DFT results

an O vacancy with added NH near the interface of SiO2 on the polar faces of 4H-SiC, 0.7 Å into the amorphous SiO2 from interface 2, the C face, (000-1), of 4H-SiC against SiO2 by HSE06 (remark: one site in one model) => total spin magnetic moment (q = +1) 1 μ_B, largest local magnetic moment by Hirshfeld analysis, on N, charge state +1 0.39 μ_B
Ga dangling bond (backed by three N) with the Ga replaced by Ge, near the interface of SiO2 on the polar faces of Al0.25Ga0.75N, 0.5 Å into the Al0.25Ga0.75N from interface 1, the metal face, (0001), of Al0.25Ga0.75N against SiO2 by HSE06 (remark: one site in one model) => total spin magnetic moment (q = +1) 1 μ_B, Ge–N bond length, the shortest bond of the Ge atom, in charge state +1 1.919 Å, intrinsic atomic orbital charge, Ge atom, q = +1 1.02 e, largest local magnetic moment by Hirshfeld analysis, on Ge, charge state +1 0.49 μ_B